{"compound": "C3H9In", "space_group": "P42/n", "system": "at 3 GPa", "method": "HSE06+D3(BJ)", "mean electron effective mass [electron masses]": 0.76}
{"compound": "monoclinic NaPb2S4Y", "space_group": "P2/m", "method": "DFT (PBEsol)", "hole mass (harmonic mean over directions) [m_e]": 0.380}
{"compound": "orthorhombic In2Ir2MgNiTi3", "space_group": "Amm2", "method": "HSE12s", "density of states within about 0.2 eV of the Fermi level [states/eV per atom]": 0.356}
{"compound": "rhombohedral Co6Mo7", "space_group": "R-3m", "method": "MACE-MPA-0 (machine-learned potential)", "formation energy [eV per atom]": -0.03}
{"compound": "orthorhombic GeSi2Sn3", "space_group": "C2221", "method": "GFN1-xTB (tight binding)", "shear modulus (Hill average) [GPa]": 20.45, "Young's modulus (Hill average) [GPa]": 54.89, "highest zone-centre vibration of the computed cell [cm⁻¹]": 347.0, "energy relative to the I-4m2 order [meV/atom]": -11.44, "Poisson's ratio (Hill average)": 0.342, "Vickers hardness (empirical estimate) [GPa]": 3.087}
{"compound": "rhombohedral Al7As2P2Sb3", "space_group": "R3m", "method": "hybrid DFT (HSE06)", "calculated smallest direct gap [eV]": 1.095}
{"compound": "cubic Mo5V3", "space_group": "Im-3m", "method": "DFT (r2SCAN)", "bulk modulus [GPa]": 248}
{"compound": "NiPt3Si8", "space_group": "Pm-3m", "system": "-1.2% biaxial strain in the (110) plane", "method": "DFT (PBEsol)", "volume [Å³ per atom]": 15.2}
{"compound": "orthorhombic GaV2", "space_group": "Cmcm", "method": "PET-MAD-S 1.6 (machine-learned potential)", "volume [Å³ per atom]": 13.6}
{"compound": "hexagonal Li2NbS4V", "space_group": "P-6m2", "method": "DFT (PBEsol)", "formation energy [eV per atom]": -1.34}
{"compound": "Zr3Nb3Ir2", "space_group": "Pmm2", "system": "on the lattice of Ti3Nb3Ir2", "method": "HISS", "density of states within about 0.2 eV of the Fermi level [states/eV per atom]": 0.544}
{"compound": "tetragonal CoFeLa6Sn2", "space_group": "I4mm", "method": "SevenNet-l3i5 (machine-learned potential)", "remark": "doubtful", "shear modulus (Hill average) [GPa]": 12.01, "Young's modulus (Hill average) [GPa]": 33.59, "elastic constant C11 [GPa]": 70.86, "elastic constant C12 [GPa]": 48.63, "elastic constant C13 [GPa]": 45.97, "elastic constant C33 [GPa]": 73.12}